First-principles data

rock-salt ZrN, tungsten at the zirconium position ($\mathrm{W_{Zr}}$) by RPBE (remark: not checked against measurements) → diagonal component of the isotropic elastic dipole tensor, P$_{11}$ = P$_{22}$ = P$_{33}$ (positive for lattice expansion) -6.6 eV